Calculated properties

Si dangling bond (backed by three O) with added H near the interface of nitrided SiO2 on Si(110), 6.1 Å into the amorphous SiO2 from interface 1 by DFT (r2SCAN) (remark: one site in one model; this method missed its lab check) -> d(Si-H), q = 0 1.468 Å, ν̃_harm(Si-H), charge state 0 2294 cm⁻¹, anharmonic Si-H stretch wavenumber, charge state 0 2228 cm⁻¹, harmonic Si–²H stretching frequency, charge state 0 1651 cm⁻¹, anharmonic Si-D stretch wavenumber at charge state 0 1616 cm⁻¹